RPBE gives (30-32)[1-210] symmetric tilt grain boundary in hcp Hf (remark: not checked against measurements; may depend on the cell's size) an interfacial work of separation of 2.88 J m⁻².